Computed values

According to r²SCAN, Ta4GeSiC2 (P-6m2) has a volume-specific absorption cross-section σ_abs/V of a small sphere in H₂O (400–700 nm) of 12 μm²/μm³ and a volume-specific absorption cross-section σ_abs/V of a small sphere in H₂O (700–1350 nm) of 4.7 μm²/μm³. According to r²SCAN, hexagonal intermetallic Sr₂Au₃Zn₆ (P6̄2m) has a volume-specific absorption cross-section σ_abs/V of a small sphere in H₂O (400–700 nm) of 19 μm²/μm³ and a volume-specific absorption cross-section σ_abs/V of a small sphere in H₂O (700–1350 nm) of 3.6 μm²/μm³.